Relaxed structures from a DFT study of these cases:
- a single Ir adatom on Al(111)
- a 2-atom Ir cluster on Al(111)
- a 3-atom Ir cluster on Al(111)

They can include metastable forms and reference structures, such as a clean host or a free molecule. Learned potentials proposed many of the starting structures, and made any amorphous part.

A slab (Al64Ir), relaxed in r2SCAN+rVV10 with the first 32 atoms held:
65
Lattice="11.284 0 0 5.642 9.7722 0 0 0 25.4" pbc="T T F"
Al 1.41 0.814 2
Al 4.232 0.814 2
Al 7.052 0.814 2
Al 9.874 0.814 2
Al 2.821 3.257 2
Al 5.642 3.257 2
Al 8.463 3.257 2
Al 11.284 3.257 2
Al 4.232 5.7 2
Al 7.052 5.7 2
Al 9.874 5.7 2
Al 12.694 5.7 2
Al 5.642 8.143 2
Al 8.463 8.143 2
Al 11.284 8.143 2
Al 14.105 8.143 2
Al 2.821 1.629 4.303
Al 5.642 1.629 4.303
Al 8.463 1.629 4.303
Al 11.284 1.629 4.303
Al 4.232 4.072 4.303
Al 7.052 4.072 4.303
Al 9.874 4.072 4.303
Al 12.694 4.072 4.303
Al 5.642 6.515 4.303
Al 8.463 6.515 4.303
Al 11.284 6.515 4.303
Al 14.105 6.515 4.303
Al 7.052 8.958 4.303
Al 9.874 8.958 4.303
Al 12.694 8.958 4.303
Al 15.516 8.958 4.303
Al 7.003 2.37 6.469
Al 8.502 4.966 6.469
Al 11.293 0.031 6.599
Al 4.186 2.445 6.578
Al 12.672 2.42 6.599
Al 5.68 4.864 6.63
Al 11.317 4.856 6.595
Al 14.1 4.888 6.584
Al 9.901 7.306 6.616
Al 12.689 7.332 6.589
Al 15.511 7.332 6.584
Al 7.027 7.367 6.578
Al 8.506 9.747 6.583
Al 11.318 9.759 6.617
Al 14.147 9.758 6.595
Al 9.782 2.495 6.985
Ir 7.789 3.647 8.415
Al 1.6 0.705 8.909
Al 4.35 0.775 8.912
Al 7.266 1.06 8.887
Al 2.855 3.245 8.905
Al 9.769 5.392 8.888
Al 12.648 5.69 8.903
Al 4.133 5.758 8.892
Al 5.67 8.12 8.905
Al 8.557 8.063 8.911
Al 11.323 8.12 8.922
Al 14.09 8.189 8.903
Al 5.447 3.282 8.986
Al 6.936 5.858 8.985
Al 10.098 0.634 9.11
Al 11.552 3.154 9.109
Al 9.217 2.822 10.196

A slab (Al64Ir), relaxed in RPBE with the first 32 atoms held:
65
Lattice="11.4993 0 0 5.7497 9.9587 0 0 0 25.8846" pbc="T T F"
Al 1.437 0.83 2.038
Al 4.313 0.83 2.038
Al 7.187 0.83 2.038
Al 10.062 0.83 2.038
Al 2.875 3.319 2.038
Al 5.75 3.319 2.038
Al 8.624 3.319 2.038
Al 11.499 3.319 2.038
Al 4.313 5.809 2.038
Al 7.187 5.809 2.038
Al 10.062 5.809 2.038
Al 12.936 5.809 2.038
Al 5.75 8.298 2.038
Al 8.625 8.298 2.038
Al 11.499 8.298 2.038
Al 14.374 8.298 2.038
Al 2.875 1.66 4.385
Al 5.75 1.66 4.385
Al 8.625 1.66 4.385
Al 11.499 1.66 4.385
Al 4.313 4.15 4.385
Al 7.187 4.15 4.385
Al 10.062 4.15 4.385
Al 12.936 4.15 4.385
Al 5.75 6.639 4.385
Al 8.625 6.639 4.385
Al 11.499 6.639 4.385
Al 14.374 6.639 4.385
Al 7.187 9.129 4.385
Al 10.062 9.129 4.385
Al 12.936 9.129 4.385
Al 15.812 9.129 4.385
Al 7.139 2.416 6.575
Al 8.665 5.058 6.575
Al 11.51 0.034 6.703
Al 4.266 2.493 6.681
Al 12.912 2.464 6.703
Al 11.532 4.945 6.699
Al 5.789 4.957 6.731
Al 14.368 4.981 6.686
Al 10.09 7.442 6.72
Al 7.16 7.507 6.681
Al 12.931 7.472 6.692
Al 15.807 7.473 6.686
Al 8.672 9.931 6.687
Al 11.537 9.947 6.721
Al 14.42 9.948 6.699
Al 9.967 2.544 7.107
Ir 7.939 3.716 8.551
Al 4.44 0.79 9.05
Al 7.411 1.084 9.028
Al 2.912 3.306 9.041
Al 9.955 5.488 9.028
Al 12.888 5.798 9.041
Al 4.213 5.867 9.024
Al 8.723 8.21 9.049
Al 5.78 8.273 9.041
Al 14.359 8.347 9.041
Al 1.637 0.715 9.051
Al 5.555 3.343 9.123
Al 7.071 5.967 9.122
Al 11.541 8.274 9.057
Al 10.295 0.643 9.258
Al 11.777 3.212 9.257
Al 9.398 2.873 10.36

A slab (Al64Ir), relaxed in PBEsol with the first 32 atoms held:
65
Lattice="11.3542 0 0 5.6771 9.833 0 0 0 25.558" pbc="T T F"
Al 1.419 0.819 2.012
Al 4.258 0.819 2.012
Al 7.096 0.819 2.012
Al 9.935 0.819 2.012
Al 2.838 3.277 2.012
Al 5.677 3.277 2.012
Al 8.516 3.277 2.012
Al 11.354 3.277 2.012
Al 4.258 5.735 2.012
Al 7.096 5.735 2.012
Al 9.935 5.735 2.012
Al 12.773 5.735 2.012
Al 5.677 8.194 2.012
Al 8.516 8.194 2.012
Al 11.354 8.194 2.012
Al 14.193 8.194 2.012
Al 2.838 1.639 4.33
Al 5.677 1.639 4.33
Al 8.516 1.639 4.33
Al 11.354 1.639 4.33
Al 4.258 4.097 4.33
Al 7.096 4.097 4.33
Al 9.935 4.097 4.33
Al 12.773 4.097 4.33
Al 5.677 6.556 4.33
Al 8.516 6.556 4.33
Al 11.354 6.556 4.33
Al 14.193 6.556 4.33
Al 7.096 9.014 4.33
Al 9.935 9.014 4.33
Al 12.773 9.014 4.33
Al 15.613 9.014 4.33
Al 7.047 2.384 6.497
Al 8.556 4.997 6.497
Al 11.364 0.033 6.627
Al 12.75 2.433 6.627
Al 4.213 2.461 6.606
Al 11.387 4.884 6.624
Al 14.188 4.918 6.611
Al 9.963 7.349 6.645
Al 7.071 7.412 6.606
Al 12.768 7.378 6.617
Al 15.608 7.378 6.611
Al 8.562 9.806 6.612
Al 11.39 9.821 6.645
Al 14.237 9.821 6.623
Al 5.717 4.894 6.657
Al 9.841 2.512 7.022
Ir 7.839 3.669 8.444
Al 1.614 0.707 8.949
Al 4.382 0.78 8.948
Al 7.316 1.071 8.924
Al 2.876 3.264 8.941
Al 9.827 5.419 8.925
Al 12.726 5.724 8.941
Al 4.16 5.793 8.925
Al 8.612 8.108 8.947
Al 5.708 8.168 8.941
Al 14.178 8.242 8.941
Al 5.487 3.301 9.022
Al 6.982 5.89 9.021
Al 11.395 8.17 8.956
Al 10.164 0.637 9.15
Al 11.627 3.172 9.149
Al 9.273 2.841 10.232

A slab (Al64Ir2), relaxed in r2SCAN+rVV10 with the first 32 atoms held:
66
Lattice="11.284 0 0 5.642 9.7722 0 0 0 25.4" pbc="T T F"
Al 1.41 0.814 2
Al 4.232 0.814 2
Al 7.052 0.814 2
Al 9.874 0.814 2
Al 2.821 3.257 2
Al 5.642 3.257 2
Al 8.463 3.257 2
Al 11.284 3.257 2
Al 4.232 5.7 2
Al 7.052 5.7 2
Al 9.874 5.7 2
Al 12.694 5.7 2
Al 5.642 8.143 2
Al 8.463 8.143 2
Al 11.284 8.143 2
Al 14.105 8.143 2
Al 2.821 1.629 4.303
Al 5.642 1.629 4.303
Al 8.463 1.629 4.303
Al 11.284 1.629 4.303
Al 4.232 4.072 4.303
Al 7.052 4.072 4.303
Al 9.874 4.072 4.303
Al 12.694 4.072 4.303
Al 5.642 6.515 4.303
Al 8.463 6.515 4.303
Al 11.284 6.515 4.303
Al 14.105 6.515 4.303
Al 7.052 8.958 4.303
Al 9.874 8.958 4.303
Al 12.694 8.958 4.303
Al 15.516 8.958 4.303
Al 9.904 2.402 6.522
Al 7.045 7.372 6.526
Al 14.081 9.728 6.54
Al 2.834 0.028 6.596
Al 5.66 0.037 6.589
Al 7.069 2.432 6.569
Al 12.671 2.428 6.591
Al 8.492 4.817 6.574
Al 11.288 4.91 6.559
Al 14.088 4.887 6.605
Al 5.641 4.982 6.64
Al 9.881 7.329 6.566
Al 12.673 7.335 6.581
Al 15.448 7.307 6.613
Al 16.881 9.709 6.604
Al 4.283 2.534 6.65
Ir 7.297 5.87 8.507
Ir 8.555 3.032 8.589
Al 1.334 0.71 8.91
Al 9.824 0.781 8.861
Al 4.239 0.922 8.922
Al 7.054 0.929 8.881
Al 2.692 3.204 8.928
Al 11.172 3.177 8.859
Al 5.85 3.493 8.927
Al 9.77 5.593 8.899
Al 8.447 8.143 8.851
Al 11.206 8.198 8.905
Al 14.003 8.2 8.895
Al 12.469 5.676 8.951
Al 5.66 7.898 8.952
Al 3.877 5.705 9.053
Al 7.95 4.299 10.613
Al 5.82 5.672 10.723

A slab (Al64Ir2), relaxed in RPBE with the first 32 atoms held:
66
Lattice="11.4993 0 0 5.7497 9.9587 0 0 0 25.8846" pbc="T T F"
Al 1.437 0.83 2.038
Al 4.313 0.83 2.038
Al 7.187 0.83 2.038
Al 10.062 0.83 2.038
Al 2.875 3.319 2.038
Al 5.75 3.319 2.038
Al 8.624 3.319 2.038
Al 11.499 3.319 2.038
Al 4.313 5.809 2.038
Al 7.187 5.809 2.038
Al 10.062 5.809 2.038
Al 12.936 5.809 2.038
Al 5.75 8.298 2.038
Al 8.625 8.298 2.038
Al 11.499 8.298 2.038
Al 14.374 8.298 2.038
Al 2.875 1.66 4.385
Al 5.75 1.66 4.385
Al 8.625 1.66 4.385
Al 11.499 1.66 4.385
Al 4.313 4.15 4.385
Al 7.187 4.15 4.385
Al 10.062 4.15 4.385
Al 12.936 4.15 4.385
Al 5.75 6.639 4.385
Al 8.625 6.639 4.385
Al 11.499 6.639 4.385
Al 14.374 6.639 4.385
Al 7.187 9.129 4.385
Al 10.062 9.129 4.385
Al 12.936 9.129 4.385
Al 15.812 9.129 4.385
Al 10.098 2.447 6.622
Al 7.186 7.508 6.626
Al 14.35 9.909 6.637
Al 2.888 0.033 6.694
Al 5.769 0.048 6.683
Al 7.211 2.481 6.667
Al 12.904 2.471 6.691
Al 8.66 4.897 6.684
Al 11.504 5.007 6.667
Al 14.359 4.975 6.73
Al 15.731 7.429 6.73
Al 10.065 7.464 6.663
Al 12.913 7.471 6.688
Al 17.193 9.874 6.704
Al 4.376 2.605 6.756
Al 5.753 5.092 6.777
Ir 7.468 5.988 8.63
Ir 8.719 3.07 8.708
Al 1.325 0.692 9.031
Al 10.001 0.794 8.986
Al 4.327 0.974 9.041
Al 7.188 0.956 9.008
Al 11.367 3.235 8.999
Al 8.606 8.297 8.979
Al 11.41 8.372 9.013
Al 14.255 8.371 9.035
Al 2.702 3.249 9.076
Al 5.993 3.557 9.056
Al 9.948 5.683 9.057
Al 12.653 5.792 9.115
Al 5.761 7.979 9.085
Al 3.838 5.811 9.292
Al 8.117 4.352 10.782
Al 5.928 5.723 10.834

A slab (Al64Ir2), relaxed in PBEsol with the first 32 atoms held:
66
Lattice="11.3542 0 0 5.6771 9.833 0 0 0 25.558" pbc="T T F"
Al 1.419 0.819 2.012
Al 4.258 0.819 2.012
Al 7.096 0.819 2.012
Al 9.935 0.819 2.012
Al 2.838 3.277 2.012
Al 5.677 3.277 2.012
Al 8.516 3.277 2.012
Al 11.354 3.277 2.012
Al 4.258 5.735 2.012
Al 7.096 5.735 2.012
Al 9.935 5.735 2.012
Al 12.773 5.735 2.012
Al 5.677 8.194 2.012
Al 8.516 8.194 2.012
Al 11.354 8.194 2.012
Al 14.193 8.194 2.012
Al 2.838 1.639 4.33
Al 5.677 1.639 4.33
Al 8.516 1.639 4.33
Al 11.354 1.639 4.33
Al 4.258 4.097 4.33
Al 7.096 4.097 4.33
Al 9.935 4.097 4.33
Al 12.773 4.097 4.33
Al 5.677 6.556 4.33
Al 8.516 6.556 4.33
Al 11.354 6.556 4.33
Al 14.193 6.556 4.33
Al 7.096 9.014 4.33
Al 9.935 9.014 4.33
Al 12.773 9.014 4.33
Al 15.613 9.014 4.33
Al 9.97 2.415 6.547
Al 2.851 0.029 6.625
Al 5.696 0.043 6.616
Al 7.114 2.449 6.589
Al 12.744 2.44 6.62
Al 8.55 4.836 6.599
Al 11.361 4.942 6.589
Al 14.175 4.914 6.646
Al 7.096 7.416 6.551
Al 9.941 7.371 6.592
Al 12.752 7.379 6.613
Al 14.166 9.787 6.565
Al 16.976 9.754 6.633
Al 4.315 2.564 6.685
Al 5.676 5.028 6.69
Al 15.534 7.344 6.651
Ir 7.365 5.901 8.525
Ir 8.605 3.051 8.599
Al 1.313 0.688 8.941
Al 9.872 0.796 8.889
Al 7.096 0.955 8.917
Al 11.223 3.201 8.902
Al 9.826 5.619 8.94
Al 8.496 8.183 8.889
Al 11.268 8.256 8.928
Al 14.079 8.268 8.939
Al 4.267 0.945 8.955
Al 2.679 3.209 8.976
Al 5.909 3.523 8.952
Al 12.507 5.718 9.005
Al 5.692 7.895 8.983
Al 3.82 5.736 9.149
Al 8.017 4.318 10.641
Al 5.863 5.683 10.708

A slab (Al64Ir3), relaxed in r2SCAN+rVV10 with the first 32 atoms held:
67
Lattice="11.284 0 0 5.642 9.7722 0 0 0 25.4" pbc="T T F"
Al 1.41 0.814 2
Al 4.232 0.814 2
Al 7.052 0.814 2
Al 9.874 0.814 2
Al 2.821 3.257 2
Al 5.642 3.257 2
Al 8.463 3.257 2
Al 11.284 3.257 2
Al 4.232 5.7 2
Al 7.052 5.7 2
Al 9.874 5.7 2
Al 12.694 5.7 2
Al 5.642 8.143 2
Al 8.463 8.143 2
Al 11.284 8.143 2
Al 14.105 8.143 2
Al 2.821 1.629 4.303
Al 5.642 1.629 4.303
Al 8.463 1.629 4.303
Al 11.284 1.629 4.303
Al 4.232 4.072 4.303
Al 7.052 4.072 4.303
Al 9.874 4.072 4.303
Al 12.694 4.072 4.303
Al 5.642 6.515 4.303
Al 8.463 6.515 4.303
Al 11.284 6.515 4.303
Al 14.105 6.515 4.303
Al 7.052 8.958 4.303
Al 9.874 8.958 4.303
Al 12.694 8.958 4.303
Al 15.516 8.958 4.303
Al 12.694 7.283 6.528
Al 7.051 7.394 6.54
Al 15.453 7.351 6.541
Al 11.268 9.762 6.535
Al 2.855 0.014 6.619
Al 11.207 0.029 6.637
Al 1.422 2.439 6.609
Al 7.043 2.375 6.576
Al 9.912 2.441 6.556
Al 4.282 2.495 6.57
Al 2.853 4.897 6.575
Al 5.649 4.929 6.576
Al 11.278 4.868 6.607
Al 8.445 4.958 6.601
Al 9.928 7.299 6.568
Al 14.081 9.745 6.569
Ir 8.474 3.257 8.402
Ir 6.998 0.511 8.625
Ir 6.918 5.91 8.603
Al 1.447 0.784 8.912
Al 4.4 0.845 8.883
Al 3.006 3.248 8.903
Al 5.889 3.32 8.911
Al 4.337 5.735 8.886
Al 12.675 5.685 8.871
Al 8.457 8.053 8.866
Al 11.274 8.102 8.867
Al 5.656 8.165 8.883
Al 14.094 8.172 8.869
Al 9.611 1.021 9.045
Al 11.36 3.236 8.965
Al 9.617 5.473 9.113
Al 7.464 1.949 10.619
Al 7.496 4.594 10.666
Al 9.728 3.258 10.972

A slab (Al64Ir3), relaxed in RPBE with the first 32 atoms held:
67
Lattice="11.4993 0 0 5.7497 9.9587 0 0 0 25.8846" pbc="T T F"
Al 1.437 0.83 2.038
Al 4.313 0.83 2.038
Al 7.187 0.83 2.038
Al 10.062 0.83 2.038
Al 2.875 3.319 2.038
Al 5.75 3.319 2.038
Al 8.624 3.319 2.038
Al 11.499 3.319 2.038
Al 4.313 5.809 2.038
Al 7.187 5.809 2.038
Al 10.062 5.809 2.038
Al 12.936 5.809 2.038
Al 5.75 8.298 2.038
Al 8.625 8.298 2.038
Al 11.499 8.298 2.038
Al 14.374 8.298 2.038
Al 2.875 1.66 4.385
Al 5.75 1.66 4.385
Al 8.625 1.66 4.385
Al 11.499 1.66 4.385
Al 4.313 4.15 4.385
Al 7.187 4.15 4.385
Al 10.062 4.15 4.385
Al 12.936 4.15 4.385
Al 5.75 6.639 4.385
Al 8.625 6.639 4.385
Al 11.499 6.639 4.385
Al 14.374 6.639 4.385
Al 7.187 9.129 4.385
Al 10.062 9.129 4.385
Al 12.936 9.129 4.385
Al 15.812 9.129 4.385
Al 12.934 7.419 6.634
Al 7.2 7.543 6.647
Al 15.744 7.499 6.639
Al 11.48 9.943 6.643
Al 2.93 0.012 6.724
Al 7.151 2.413 6.681
Al 1.437 2.475 6.727
Al 10.086 2.494 6.694
Al 4.359 2.558 6.675
Al 11.488 4.94 6.723
Al 2.898 4.988 6.68
Al 5.753 5.049 6.668
Al 8.603 5.051 6.717
Al 10.127 7.424 6.667
Al 14.355 9.937 6.672
Al 11.412 0.036 6.752
Ir 8.557 3.309 8.518
Ir 7.036 6.025 8.731
Ir 7.144 0.462 8.751
Al 1.521 0.786 9.046
Al 4.547 0.904 9.034
Al 3.08 3.332 9.044
Al 5.968 3.472 9.044
Al 12.9 5.792 9.005
Al 4.411 5.884 9.012
Al 8.652 8.161 9
Al 11.493 8.245 8.995
Al 5.794 8.329 9.014
Al 14.388 8.331 9.012
Al 9.739 1.078 9.208
Al 11.616 3.279 9.186
Al 9.764 5.505 9.279
Al 7.508 1.999 10.746
Al 7.604 4.688 10.862
Al 9.85 3.292 11.136

A slab (Al64Ir3), relaxed in PBEsol with the first 32 atoms held:
67
Lattice="11.3542 0 0 5.6771 9.833 0 0 0 25.558" pbc="T T F"
Al 1.419 0.819 2.012
Al 4.258 0.819 2.012
Al 7.096 0.819 2.012
Al 9.935 0.819 2.012
Al 2.838 3.277 2.012
Al 5.677 3.277 2.012
Al 8.516 3.277 2.012
Al 11.354 3.277 2.012
Al 4.258 5.735 2.012
Al 7.096 5.735 2.012
Al 9.935 5.735 2.012
Al 12.773 5.735 2.012
Al 5.677 8.194 2.012
Al 8.516 8.194 2.012
Al 11.354 8.194 2.012
Al 14.193 8.194 2.012
Al 2.838 1.639 4.33
Al 5.677 1.639 4.33
Al 8.516 1.639 4.33
Al 11.354 1.639 4.33
Al 4.258 4.097 4.33
Al 7.096 4.097 4.33
Al 9.935 4.097 4.33
Al 12.773 4.097 4.33
Al 5.677 6.556 4.33
Al 8.516 6.556 4.33
Al 11.354 6.556 4.33
Al 14.193 6.556 4.33
Al 7.096 9.014 4.33
Al 9.935 9.014 4.33
Al 12.773 9.014 4.33
Al 15.613 9.014 4.33
Al 7.078 2.375 6.606
Al 1.423 2.45 6.649
Al 4.308 2.517 6.6
Al 9.963 2.464 6.598
Al 2.863 4.923 6.609
Al 11.341 4.89 6.639
Al 5.681 4.968 6.593
Al 8.492 4.988 6.634
Al 9.998 7.334 6.599
Al 12.773 7.324 6.559
Al 7.105 7.445 6.566
Al 15.545 7.395 6.572
Al 11.334 9.819 6.565
Al 14.175 9.805 6.591
Al 2.883 0.013 6.659
Al 11.269 0.03 6.677
Ir 8.485 3.273 8.429
Ir 7.06 0.496 8.637
Ir 6.958 5.938 8.615
Al 4.47 0.88 8.933
Al 3.03 3.28 8.94
Al 5.913 3.371 8.929
Al 12.727 5.729 8.911
Al 4.372 5.773 8.924
Al 8.527 8.07 8.9
Al 5.71 8.204 8.914
Al 11.351 8.166 8.898
Al 14.195 8.231 8.909
Al 1.454 0.783 8.958
Al 11.426 3.256 9.031
Al 9.64 1.055 9.094
Al 9.64 5.472 9.165
Al 7.453 1.966 10.633
Al 7.503 4.624 10.706
Al 9.736 3.273 11.001
